Calculated properties

Mn3Rh3Se8 (R-3m) by r2SCAN -> plasma frequency 1.28 eV, root-mean-square Fermi velocity 2.32 ×10⁵ m/s, ρ0 × λ 79.7 ×10⁻¹⁶ Ω m², lowest plasma frequency ωp 1.19 eV, max. plasma freq. 1.44 eV, ρλ along the most favorable axis 67.9 ×10⁻¹⁶ Ω m²
tetragonal AuI (P42/ncm, no. 138) by r2SCAN with spin–orbit coupling -> energy separation of the spin-split valence bands 0.00 meV, valence-band spin-splitting strength αv 0.00 eV Å, energy separation of the spin-split conduction bands 0.00 meV, k-linear conduction-band spin-splitting coefficient 0.00 eV Å
monoclinic La6P2NS3 (C2/m, no. 12) by r2SCAN+rVV10 -> mean Bader atomic volume of lanthanum 22.2 Å3, mean Bader atomic volume of phosphorus 30.1 Å3, mean Bader atomic volume of nitrogen 19.2 Å3, mean Bader atomic volume of sulfur 28.9 Å3
orthorhombic Ba3Se2S (Immm, no. 71) by r2SCAN+rVV10 -> energy separation between the two highest valence bands 0.00 eV
monoclinic NaNiF4 (P21/c, no. 14) by r2SCAN+U -> effective electron mass in the c direction 5.2 m_e, electron effective mass along b 9.2 m_e
monoclinic Y2Ga2Al3 (C2/m, no. 12) by r2SCAN -> product of resistivity and electron mean free path along the least favourable axis 30.2 ×10⁻¹⁶ Ω m²
NaZnSc(SO4)3 (R3c) by r2SCAN -> energy above the convex hull 0.0 meV per atom, crystal binding energy relative to isolated atoms 4.72 eV per atom, density 2.91 g/cm³
TiTa2W2Mo4 (C2/m) by r2SCAN -> bulk modulus K 244 GPa